Simulation summary

[r2SCAN meta-GGA] Mo₆Ta₅Zr in C2/m, neutral Mo-site vacancy (14-fold site), 24-atom cell (remark: doubtful: the result may have an error that comes from the set-up or the analysis): mean outward NN displacement Δr around the defect = -0.015 Å
[r2SCAN meta-GGA] Sr₄Sb₂O in I4mm, (100) face, 12.3 Å film: surface energy γ = 0.81 J m⁻²
[MS-PBEl] zinc metasilicate in Ibam, Mo atom occupying a Si lattice site, 1 in 8: M_tot per cell = 2.001 μ_B, maximum site-projected spin moment = 1.537 μ_B
[rVV10] Ta4Se3S5 in Cm: average volume per atom = 21.3 Å^3/atom
[WC] CuPtCo in P4mm, (110) face, 7.6 Å film: total magnetic moment per atom = 0.66 μB/atom
[DFT-LDA] Hg₃Cd₂STe₄ in Cm, neutral Hg-site vacancy (site 1 of 3), 30-atom cell, from the pure elements (remark: doubtful: it includes the strain energy of another functional's geometry): energy of formation = 1.70 eV
[optB88-vdW] HfTi2Zn3 in P4/mmm, neutral Zn-on-Ti antisite, 24-atom cell, from the pure elements (remark: doubtful: it includes the strain energy of another functional's geometry): energy of formation = 0.53 eV
[r²SCANh] FeSi-type ruthenium monosilicide in P2₁3, Ir atom occupying a Ru lattice site, 1 in 16: M_tot per cell = 1 μ_B, maximum site-projected spin moment = 0.196 μ_B
[r²SCAN+D3(BJ)] SrH₂S₂ in P3̄m1, neutral Sr-site vacancy, 45-atom cell, from the pure elements: energy of formation = 8.64 eV
[MACE-MPA-0+D3(BJ) (machine-learned potential)] PdSeI2 in P-1, (110) surface, 10.7 Å film: surface energy γ = 0.23 J m⁻²
[DFT (PBEsol)] ZnN₆ in C2, neutral N-site vacancy (site 8 of 8), 42-atom cell, Zn-rich: energy of formation = 0.76 eV
[HSE06 hybrid DFT] Hf3PtAl3Ge2 in P-62m (remark: doubtful: it includes the strain energy of another functional's geometry): formation energy from the elements = -0.72 eV atom⁻¹
[DFT (PBEsol)] AlNiGe in F4̄3m, (110) face, 3.9 Å film: surface energy γ = 1.49 J m⁻²
[LC-ωPBE] Pb6CdTe7 in I4/mmm: calculated widest gap in the density of states around EF = 4.549 eV, calculated highest occupied to lowest unoccupied eigenvalue gap = 4.549 eV
[r2SCAN meta-GGA] NbTi2C3 in P-3m1: D(E) averaged from about 0.2 eV below to about 0.2 eV above EF = 0.261 states/eV per atom
[AM05] Sc3AuAl2 in P4/mmm, (110) surface, 9.6 Å film: workfunction = 3.30 eV